Q: What does harmonic transition-state theory on rev-vdW-DF2 give for the reaction Ru(cymene)(chd)* → Ru(cyclo[C(C(CH3)2)CHCHC(CH3)CHCH])(chd)* + H* on Ru(0001) precovered with 5.7 NH per nm² (1.59 nm² cell, chd: 1,3-cyclohexadiene, cymene: p-cymene) (remark: this method missed its lab check on clean surfaces' barriers; the barrier may be too high, as the path starts above the reactants' lowest state; any barrier to entering the layer is left out; may be too fast, as any rise to the separated fragments isn't counted)?
A: The log10(reaction probability per collision from the gas) at 300 °C, site blocking by the layer ignored is -1.0.

Q: What does harmonic transition-state theory on r²SCAN+rVV10//rev-vdW-DF2 give for MoO2Br2* → MoO2Br* + Br* on Mo(110) already carrying 3.6 × 10¹⁴ C2H5/cm² (1.12 nm² cell) (remark: the same calculation in rev-vdW-DF2 missed its lab check on clean surfaces' barriers; the barrier may be too high, as the path starts above the reactants' lowest state; the saddle has no imaginary mode on a rigid slab; the layer rearranges into a higher form than its reference, and a lower one may exist; may be too fast, as any rise to the separated fragments isn't counted)?
A: The log10(reaction probability per collision from the gas) at 300 °C, site blocking by the layer ignored is 0.0.

Q: What does harmonic transition-state theory on RPBE//rev-vdW-DF2 give for the reaction Rh(CH2CHCH2)3* → Rh(CH2CHCH2)2* + CH2CHCH2* on Rh(111) precovered with 10.2 O per nm² (1.57 nm² cell) (remark: the path may rise further; any barrier to entering the layer is left out; only an estimate, as no saddle converged; may be too fast, as any rise to the separated fragments isn't counted)?
A: The log10(reaction probability per collision from the gas) at 300 °C, site blocking by the layer ignored is -11.6.

Task: estimate the harmonic transition-state theory on RPBE//rev-vdW-DF2 result for the reaction Al(CH3)3* → Al(CH3)2* + CH3* on Al/Ni-terminated NiAl(110) precovered with 7.5 Cl per nm² (0.94 nm² cell).
Answer: log10(reaction probability per collision from the gas) at 300 °C, site blocking by the layer ignored -21.2

Task: estimate the harmonic transition-state theory on rev-vdW-DF2 result for the decomposition of surface-bound N2H4 to surface-bound NH2NH and H on Ir(111) with 7.8 coadsorbed F atoms per nm² (1.03 nm² cell) (remark: this method missed its lab check on clean surfaces' barriers; the barrier may be too high, as the path starts above the reactants' lowest state; any barrier to entering the layer is left out).
Answer: log10(reaction probability per collision from the gas) at 300 °C, site blocking by the layer ignored 0.0

Task: estimate the harmonic transition-state theory on r²SCAN+rVV10//rev-vdW-DF2 result for the reaction AlH3(N(CH3)3)* → AlH2(N(CH3)3)* + H* on Al-terminated θ-CuAl2(001) precovered with 2.2 dmap per nm² (1.83 nm² cell, dmap: 1-dimethylamino-2-propoxide) (remark: the same calculation in rev-vdW-DF2 missed its lab check on clean surfaces' barriers; the saddle has no imaginary mode on a rigid slab; the surface itself rearranges; may be too fast, as any rise to the separated fragments isn't counted).
Answer: log10(reaction probability per collision from the gas) at 300 °C, site blocking by the layer ignored -0.7

Task: estimate the harmonic transition-state theory on RPBE//rev-vdW-DF2 result for the reaction SiH3Cl* → SiH2Cl* + H* on Si-terminated C54-TiSi2(111) precovered with 10.3 Cl per nm² (1.36 nm² cell) (remark: the layer has a lower arrangement that the search missed; the surface itself rearranges; counts from the reactant's rearranged layer; the top may be too high, as its layer is in a higher form than the reactant's; may include a further rebuilding of the surface).
Answer: log10(reaction probability per collision from the gas) at 300 °C, site blocking by the layer ignored -22.4

Task: estimate the harmonic transition-state theory on RPBE//rev-vdW-DF2 result for MoO2Br2* → MoO2Br* + Br* on O-precovered, Si-terminated tetragonal MoSi2(112) (12.1 O/nm²) (1.24 nm² cell) (remark: the layer has a lower arrangement that the search missed; the surface itself rearranges; the layer rearranges into a higher form than its reference, and a lower one may exist; may include a further rebuilding of the surface).
Answer: log10(reaction probability per collision from the gas) at 300 °C, site blocking by the layer ignored -29.2